Calculated properties

borosilicate glass with an atomic ratio B:Si = 4:15 (modeled as Si30B8O72), one H2O molecule by rev-vdW-DF2 on r2SCAN+rVV10 geometries (remark: not checked against measurements; the glass is a bond-switching model) => E_sol (most stable site, vs. free gas, < 0 if bound, median of 5 cells) -0.51 eV
In2O3 in non-crystalline form, one He atom by rev-vdW-DF2 on r2SCAN+rVV10 geometries (remark: not checked against measurements; a learned potential made the glass) => E_sol (most stable site, vs. free gas, < 0 if bound, median of 5 cells) 0.51 eV